Computed values

Formula	Space group	Functional	Remark	Mixing energy relative to Sb2Te3 and Bi2Te3 in the R-3m structure [meV atom⁻¹]
BiSbTe3	P2/m	TPSSh	doubtful: it includes the strain energy of another functional's geometry	1.765
Bi3SbTe6	Pm	HSE06+D3(BJ)	doubtful: it includes the strain energy of another functional's geometry	1.335